| crystal | symmetry | functional | result |
|---|---|---|---|
| GaHgBr | P3m1, no. 156 | HSE06 | theoretical energy band gap 0.06 eV |
| Ti3MoGa2C2 | P3m1 | r²SCAN | resistivity–mean free path product along the worst axis 82.8 ×10⁻¹⁶ Ω m² |
| FeSn3Se | Pm-3m | r²SCAN | electric field gradient Vzz at Fe 0.00 ×10²¹ V/m²; electric field gradient Vzz at Sn -59.3 ×10²¹ V/m²; quadrupole asymmetry parameter for tin 0.00; electric field gradient Vzz at Se 0.00 ×10²¹ V/m² |
| C6H9Br2IN2 | P-1, no. 2 | r2SCAN+rVV10 | elastic stiffness constant C11 19.4 GPa; elastic stiffness constant C12 8.4 GPa; elastic stiffness constant C13 7.4 GPa; elastic stiffness constant C22 23.1 GPa; elastic stiffness constant C23 8.2 GPa; elastic stiffness constant C33 23.5 GPa |